Calculations on F-43m GaSb(110) on P213 FeSi(110), fit 3 with r2SCAN+rVV10 yield a work of separation of 1.80 J/m², a shortest distance across of 2.37 Å and an interface dipole of -1.01 eV.
Calculations on fcc Cu (100) covered by α-Ti3SiC2 (0001), fit 3 with r2SCAN+rVV10 yield a work of separation of 4.29 J/m², a shortest distance across of 2.54 Å and a contact potential of 0.281 eV.
With r2SCAN+rVV10, we obtain for Pnnm RuSb2(101) on Ia-3 Sc2O3(100) a work of separation of 1.17 J/m², a shortest distance across of 2.10 Å and an interface dipole of 1.82 eV.
Calculations on Immm CsS(101) on Fm-3m MnSe(100) with r2SCAN+rVV10 with HSE06 band edges yield a valence offset (film less substrate) of -1.56 eV and a conduction offset (film less substrate) of -1.05 eV.